## Mg3ZnS4 (magnesium zinc sulfide) (space group No. 215)
PBEsol results
remark: without LO-TO splitting
highest phonon wavenumber at q = 0 (without LO–TO splitting): 340 cm⁻¹

## β-AlNi, +2% strain along [110], no Poisson relaxation
PET-MAD-S 1.6 (machine-learned potential) results
remark: without LO-TO splitting
highest phonon wavenumber at q = 0 (without LO–TO splitting): 305 cm⁻¹

## Sc4Ta4Sn3Ge (scandium tantalum tin germanide) (space group No. 107)
r2SCAN results
remark: without LO-TO splitting
highest phonon wavenumber at q = 0 (without LO–TO splitting): 253 cm⁻¹

## Au2Al2SeS3 (space group C2), on the lattice of Ag2Al2SeS3
r2SCAN results
remark: without LO-TO splitting
highest phonon wavenumber at q = 0 (without LO–TO splitting): 419 cm⁻¹